crystal; symmetry; case; theory; result
(11-20)-oriented Ag2CaSrAs2 surface; P-3m1; 8.9 Å thick; r2SCAN; surface energy 0.8 J/m²
(010)-oriented CoAsS surface; Pca2_1; 5.5 Å thick; r2SCAN; ionization potential 5.0 eV